Calculated properties

| formula | space group | system | functional | result | expt. |
|---|---|---|---|---|---|
| tetragonal ordered Hf0.5Zr0.5N | P4/nmm | O replacing N (next to 1 Hf and 5 Zr), 1 of 16 replaced | PBEsol | density of states N(E) averaged over approximately E_F ± 0.4 eV 0.310 states/eV per atom | - |
| rhombohedral NaTaO3 | R3c | (11-20) face, film thickness 11.0 Å | PBE0@PBE | calculated min. direct gap 5.528 eV | bulk NaTaO3 (perovskite, Pnma): band gap 4.0 eV (approximate) |
| monoclinic TiW2NiGe8 | Pm | - | LAK | density of states N(E) averaged over approximately E_F ± 0.4 eV 0.301 states/eV per atom | - |
| Li2Fe2PSb | P4mm | - | PBE | total magnetic moment per atom 0.1 μ_B/atom | - |